second transition state in the aqueous cleavage of the Ge-O bond of Ge(OH)3-OSiH3 (a cluster model of SiGe's oxide) by HF, no further explicit waters, etchant at 1 mol/L, associative path; at this point: H transfer
functional: ωB97M-V/SMD//B3LYP-D4
Ge-O Wiberg bond order (bond to the leaving group): 0.40
intrinsic atomic orbital charge on the central Ge: 1.81 e
intrinsic atomic orbital charge on the leaving O: -0.94 e